| Crystal | Symmetry | System | Functional | Remark | Result |
|---|---|---|---|---|---|
| hydroxylated α-cristobalite SiO2(101) (single silanols, 4.9 OH/nm²) | - | N atom (in C8H21N2Sn; bonded to 2 C and Sn; accepting an H bond from O; one of 2 alike) of the adsorbed product of the step O-H* + Sn(tBu)(NMe2)3 → O-Sn(tBu)(NMe2)2* + HNMe2, surface coverage 0.61 nm⁻² | r²SCAN ΔSCF on r²SCAN+rVV10 geometries | its lab check passed, but had no case like this; the product may have lower forms | binding energy E_b of the nitrogen 1s level with respect to the vacuum level of the surface without adsorbates (calibrated to one measured line) 404.14 eV |
| SiCl4 adsorbed on Ni-terminated δ-Ni2Si(100) (axes b < a < c) precovered with 22.9 Ni per nm² | - | in-plane cell area 1.05 nm² | optB88-vdW//rev-vdW-DF2 | the same calculation in rev-vdW-DF2 missed its lab check on clean surfaces | surface binding energy of the adsorbate, E_b (negative if bound) -0.99 eV; adsorption energy difference from the bare surface (positive if weaker) -0.01 eV |
| hydroxylated monoclinic HfO2(001) surface bearing 7.6 bridging OH per nm² | - | reaction O-H* + SiH2(NEt2)2 → O-SiH2(NEt2)* + HNEt2 (first ligand exchange), in-plane supercell area of 1.06 nm² | r²SCAN+rVV10 | - | change in zero-point energy upon adsorption, before any reaction 0.04 eV; ZPE correction to the reaction energy from separated reactants to separated products 0.02 eV |
| bare Ru(0001) | - | band of the umbrella of CH3 bonded to In (2 modes per cell) at the reacting site after the step InMe3 → InMe2* + Me*, 1.0 nm² cell | DFT (PBEsol) | not checked against measurements; the product may have lower forms | IR intensity per cell with the field normal to the surface 12 km/mol |
| thermal ALD of Mo3Si on Si-terminated Mo3Si(110) from Mo(N(CH3)2)4, then SiH3N(CH3)2 | - | doses: 10 Pa for 2 s then 100 Pa for 10 s, with 5 s purges | a mean-field microkinetic model on rev-vdW-DF2 (worse than guessing on published processes) | this model missed its lab check; growth from the precursor alone may be false; the model has no sink for the precursor's carbon, so any that stays limits growth; saturation is unsure, as dense layers rebuild the surface; no growth of Mo3Si, with solid C favoured; that may be false, as this functional puts deposition too far uphill; the precursor alone deposits more if its residues can form a compound; not yet steady | net Mo gain per ALD cycle at a substrate temperature of 200 °C 0.085 atoms/nm²; net Si gain per ALD cycle at a substrate temperature of 200 °C 0.17 atoms/nm²; net Mo gain per ALD cycle at a substrate temperature of 300 °C 0.076 atoms/nm²; net Si gain per ALD cycle at a substrate temperature of 300 °C 0.15 atoms/nm² |
| bare NiSi(010), in the setting Pnma, whose b is the shortest axis | - | Cl atom (bonded to Ge, and to Ni of the surface; one of 2 alike) of intact adsorbed GeCl4, coverage 0.89 per nm² | r²SCAN ΔSCF on r²SCAN+rVV10 geometries | not checked against measurements; the thin slab distorts; the surface is metastable, as it has a lower form; partly dissociated, with a bond stretched by over 18%; at best metastable, as a reacted form is lower | ΔBE(Cl 2p3/2) vs. Cl bonded to Ge in GeCl4(g) (adsorbate-free surface work function Φ added) -3.90 eV; Cl 2p3/2 BE shift, initial-state part (adsorbate-free surface WF added, reference: Cl bonded to Ge in gas-phase GeCl4) -1.08 eV; Cl 2p3/2 BE shift due to final-state effects, referenced to Cl bound to Ge in GeCl4 vapor (WF of the adsorbate-free surface added to the BE) -2.82 eV |
| amorphous 1:3:6 indium-gallium-zinc oxide | - | Zn atom (bonded to 4 O; 3.27 Å from the defect) at an O vacancy holding one H (charge -1; as H on metal; the missing O was bonded to 1 Ga and 3 Zn; nearest metals Zn at 1.7 Å, Ga at 1.8 Å, Zn at 2.1 Å, Zn at 2.1 Å and Ga at 3.4 Å) | LAK on r²SCAN geometries | such values missed their lab check; a learned potential made the glass; it may ionize in a larger cell; metals trap two of the electrons, and in HSE06 such forms are almost never as stable as charge +1 | C_Q (e²qQ/h) of ⁶⁷Zn -18.3 MHz |
| Rh substituting for one Ti atom 4.2 Å beneath the Si-terminated (021) surface of C49-TiSi2 | - | axes a < c < b | RPBE on rescaled rev-vdW-DF2 geometries | the same calculation in rev-vdW-DF2 missed its lab check on pure metals; the real surface would probably be partly covered by its own adatoms | formation energy of substitutional Rh on the Ti site (referenced to the elemental solids) 1.61 eV; segregation energy E_seg with respect to the same type of site at a depth of 4.5 Å (negative if this site is favoured) 0.03 eV |
| reaction PtF6(g) + 5/6 Si3H8(g) → PtSi(s) + 3/2 SiF4(g) + 10/3 H2(g) | - | - | CCSD(T) with measured sublimation enthalpies and rev-vdW-DF2's formation energy of the solid | - | change in enthalpy on reaction, ΔH, at 298 K -21.57 eV |
| bare m-ZrO2(001) surface | - | ordered monolayer of the alcohol C8H18O (R-OH → RO* + H*, R = octyl, H* on a surface anion) | rev-vdW-DF2 | not checked against measurements; the surface may rebuild to a lower form; a small difference, which magnifies errors | ΔE per added molecule (2.48 → 3.73 molecules/nm², ΔE < 0 favorable) -2.5 eV |
| amorphous 2:3:1 indium-gallium-zinc oxide | - | Ga atom (bonded to 4 O; 1.97 Å from the defect) at an O vacancy (charge +2; the missing O was bonded to 1 In and 2 Ga; nearest metals Ga at 2.0 Å, In at 2.0 Å, Ga at 3.0 Å, Ga at 3.1 Å and Ga at 3.5 Å) | DFT (r2SCAN) | not checked against measurements; a learned potential made the glass; without the cell's charged background, about 0.2 eV higher per unit of positive charge; with the core hole its sign may differ | initial-state Ga 1s core-level shift (CLS) from the mean Ga binding energy in the defect-free film 0.54 eV; defect-induced initial-state shift in the Ga 1s binding energy of the same atom 0.45 eV |
| zinc-blende InP | F-43m | interstitial C, charge +2, no free-carrier scattering, 1e20 defects/cm³ | r²SCAN + T-matrix and Boltzmann transport | this method missed its lab check on dopants that give free carriers; the defect's scattering is probably a little low | mean defect-induced phonon scattering rate at 0.5 THz 0.47 ns⁻¹; mean defect-induced phonon scattering rate at 1 THz 56 ns⁻¹; mean defect-induced phonon scattering rate at 1.5 THz 92 ns⁻¹; mean defect-induced phonon scattering rate at 2 THz 66 ns⁻¹; mean defect-induced phonon scattering rate at 3 THz 76 ns⁻¹ |
| stack of α-In2Se3 (fourfold side up), α-In2Se3 (fourfold side down) and α-In2Se3 (fourfold side down) (bottom to top) in AcBbA CaAbC BcCaB stacking | - | site order: bottom to top, uppercase = anion | rev-vdW-DF2 | not checked against measurements; rough, as the gap is nearly or fully closed | electrostatic potential difference (vacuum above minus vacuum below) -572.1 mV; perpendicular 2D polarization P_⊥ (positive from bottom to top) -5.065 pC/m |
| AlP:Zn (F-43m, N_Zn = 3.8×10²⁰ cm⁻³, 1.56% of Al sites) | - | neutral dopants in a periodic supercell, undoped r2SCAN lattice parameters | DFT (r2SCAN) | not checked against measurements | change in Fermi level penetration into the valence band caused by the spin–orbit interaction (undoped host, rigid-band model, matched hole concentration) 0.019 eV |
| the reaction Cu(hfac)(cod)* → Cu(hfac)* + cod* on Al-terminated θ-CuAl2(001) precovered with 1.6 hfac per nm² | - | 1.83 nm² cell, cod: 1,5-cyclooctadiene, hfac: hexafluoroacetylacetonate | rev-vdW-DF2 | this method missed its lab check on clean surfaces' barriers; the barrier may be far too high, as the path may not begin at the reactant's lowest pose; the surface itself rearranges; the layer rearranges into a higher form than its reference, and a lower one may exist; it binds differently on the clean surface; further bonds break past the saddle | coverage-induced shift of the transition-state energy from its clean-surface value, both relative to the gas phase 1.17 eV |
| nickel monoaluminide | Pm-3m, no. 221 | random distribution of B on the Al sublattice, c = 6.1/100 per lattice site, or 12% relative to Al sites only | DFT (PBEsol) | many defects may have changed form on relaxing | mass per unit volume 6.10 g/cm3; ΔV/V_0 vs. the defect-free crystal with equal site count (uncertainty ≥ 0.5 percentage points) -2.6 % |
| amorphous In-Ga-Zn oxide (In:Ga:Zn = 2:1:3) | - | O atom (bonded to 3 In and 1 Zn; 3.81 Å from the defect) at an O vacancy holding one H (charge +1; as H on metal; the missing O was bonded to 2 In and 2 Zn; nearest metals Zn at 2.0 Å, In at 2.1 Å, In at 2.4 Å, Zn at 2.5 Å and Zn at 3.5 Å) | DFT (r2SCAN) | not checked against measurements; a learned potential made the glass; without the cell's charged background, about 0.2 eV higher per unit of positive charge; with the core hole its sign may differ | initial-state O 1s core-level shift (CLS) from the mean O binding energy in the defect-free film 0.19 eV; defect-induced initial-state shift in the O 1s binding energy of the same atom 0.24 eV |
| amorphous indium gallium oxide with an atomic In:Ga ratio of 1:5 | - | Ga atom (bonded to 6 O; to 5 O without the defect; 2.62 Å from the defect) at an O vacancy holding two H (charge +2; as one H on metal and a hydroxyl; the missing O was bonded to 1 In and 2 Ga; nearest metals Ga at 1.8 Å, Ga at 1.9 Å, In at 2.5 Å, Ga at 3.2 Å and Ga at 3.6 Å) | DFT (r2SCAN) | such values missed their lab check; a learned potential made the glass | ⁷¹Ga quadrupole coupling C_Q (eQV_zz/h) 14.3 MHz; electric-field-gradient (EFG) asymmetry η 0.63 |
| gallium nitride | - | F–S complex (F(N)–S(N)), ground-state configuration in each charge state | DD-r²SCAN | the pair may not be bound; not checked against measurements | min eig(P_ij), elastic dipole tensor, q = +3, E_F − E_VBM = 0 (positive for expansion) 18.6 eV; P_2 (principal elastic dipole components ordered P_1 ≤ P_2 ≤ P_3, positive = expansive), q = +3, E_F = E_VBM 29.8 eV; highest principal component of the elastic dipole tensor, P_max (charge state +3, Fermi level at the valence band maximum, positive for expansion of the host) 30.0 eV |
| third transition state in the aqueous oxidation of the Si-Si bond of SiF3-SiF3 (a cluster model of silicon) by peracetic acid | - | 3 further explicit waters, etchant at 1 mol/L, multistep oxidation; at this point: H transfer | ωB97M-V/SMD//B3LYP-D4 | - | Wiberg index of the scissile Si–Si bond to the leaving group 0.79; charge of the central Si in Knizia's intrinsic atomic orbital scheme 1.54 e; intrinsic atomic orbital (IAO) charge of the departing silicon 1.59 e |
| gas-phase abstraction Co(Me-amd)2 + H → Co(CH3NC(CH2)NCH3)(Me-amd) + H2 | - | Me-amd: N,N'-dimethylacetamidinate | transition-state theory with Eckart tunneling on ωB97M-V//ωB97X-D3(BJ) | not checked against measurements | high-pressure-limit log₁₀(reaction efficiency per collision) at 100 °C -6.7; high-pressure-limit log₁₀(reaction efficiency per collision) at 200 °C -5.8; high-pressure-limit log₁₀(reaction efficiency per collision) at 300 °C -5.2; high-pressure-limit log₁₀(reaction efficiency per collision) at 400 °C -4.7 |
| (0001)-oriented wurtzite Al0.86B0.14N between short-circuited nitrogen-terminated VN(111) electrodes | - | thickness 8 cation planes, zigzag-ordered alloy, rock-salt VN electrode strained to the film, single domain, plane 1 adjacent to the interface the polarization points away from | r²SCAN+rVV10 | not checked against measurements; an electrode reconstructed; an interface reacted | layer-averaged cation Bader charge (cation layer 1) 2.37 e; layer-averaged cation Bader charge (cation layer 2) 2.37 e; layer-averaged cation Bader charge (cation layer 3) 2.37 e; layer-averaged cation Bader charge (cation layer 4) 2.37 e; layer-averaged cation Bader charge (cation layer 5) 2.37 e; layer-averaged cation Bader charge (cation layer 6) 2.37 e |
| ScF3(100) slab at its fivefold-coordinated site | - | reaction Sc(CH3CN)* + 3 F* → Sc vacancy + ScF3(CH3CN)(g) at a top Sc atom (originally bonded to 5 F), surface area of 1.62 nm² per cell | HSE06-D3(BJ)//r²SCAN+rVV10 | not checked against measurements; includes a rearrangement of the surface; the vacancy's form may be peculiar to r2SCAN+rVV10 | ΔE_des of the etch product 6.07 eV |
| the gas-phase protolysis MoCl3I2 + HI → MoCl2I3 + HCl | - | - | PBE0-D3(BJ)//ωB97X-D3(BJ) | the same calculation in ωB97M-V missed its lab check on activation energies | enthalpy of activation at 298 K (doublet pathway, from separated reactants) 9.6 kJ mol⁻¹ |
| bare Mo(110) | - | band of the antisymmetric deformation of CH3 bonded to two Mo and Pt (mixed with the antisymmetric deformation of CH3 bonded to Pt; the higher in wavenumber of 2 such; one mode per cell) at the reacting site after the step Pt(MeCp)Me3 → Pt(MeCp)Me2* + Me*, 1.1 nm² cell | rev-vdW-DF2 | such values missed their lab check in r2SCAN+rVV10; other bonds also changed, which the equation doesn't show; the product may have lower forms | harm. freq. 1405 cm-1 |
| hydroxylated (1-102)-oriented α-Al2O3 slab with 4.1 singly coordinated and 4.1 bridging OH groups per nm² | - | N atom (bonded to 2 C, and to Al of the surface) of intact adsorbed pyridine, surface coverage 0.82 nm⁻² | r²SCAN+rVV10 | - | smallest bonded N–C distance 1.34 Å; length of the longest nitrogen–carbon bond 1.35 Å; bond length between adsorbate N and surface Al 2.03 Å; height relative to the topmost heavy atom of the surface before adsorption 0.4 Å |
| surface-fluorinated monoclinic ZrO2(-111) (F coverage: 18.0 atoms/nm²) | - | reaction Zr(THF)* + 4 F* → Zr vacancy + ZrF4(THF)(g) at a top Zr atom (originally bonded to 6 F; already out on the surface, 6.4 Å from its lattice site), 1.33 nm² cell of a rebuilt version of the surface | ωB97M-V//r²SCAN+rVV10 | not checked against measurements; includes a rearrangement of the surface; the surface has many rebuilt forms, and lower ones may exist; the surface is metastable, as it has a lower form | ΔE_des of the etch product 3.18 eV |
| reactant complex of the gas-phase oxidative addition Rh(hfac)(CO) + CH3OH → RhH(CH3O)(hfac)(CO) | - | singlet; hfac: hexafluoroacetylacetonate | ωB97M-V//ωB97X-D3(BJ) | not checked against measurements | H_rel (298 K, separated reactants as zero) -120.9 kJ mol⁻¹ |
| Al_Ta at the (11-21) twin boundary of WC-type TaN | - | area per solute atom of 0.66 nm² | DFT (r2SCAN) | not checked against measurements | lowest segregation energy, referenced to a substitutional site in bulk TaN (negative values favour segregation) -1.43 eV |
| gallium antimonide | - | Mn atom occupying a Ga lattice site (Mn(Ga)), ground-state configuration in each charge state | DD-r²SCAN | not checked against measurements | diagonal component of the isotropic elastic dipole tensor, P_11 = P_22 = P_33 (charge state -1, E_F at VBM, positive for lattice expansion) 1.4 eV |
| elementary step CH2C(CH)O* → CH2C(C)O* + H* on the Al/Cu-terminated η2-CuAl(001) surface, with cell axes ordered b < c < a | - | - | harmonic transition-state theory on optB88-vdW//rev-vdW-DF2 | the same calculation in rev-vdW-DF2 missed its lab check on barriers | log10 of the forward rate constant in s⁻¹ at 200 °C -1.4; log10 of the forward rate constant in s⁻¹ at 300 °C 1.2; log10 of the forward rate constant in s⁻¹ at 400 °C 3.0; log10 of the reverse rate coefficient in s⁻¹ per surface site at 300 °C, for unit coverages of the reacting species 4.2 |
| TiCl4 adsorbed on Al-terminated Al3Ti(110) precovered with 7.1 CH3 per nm² | - | 1.4 nm² cell | rev-vdW-DF2 | the layer has a lower arrangement that the search missed; the layer is metastable | adsorbate-induced work function change 0.24 eV; highest harmonic vibrational frequency of the adsorbate 483 cm-1 |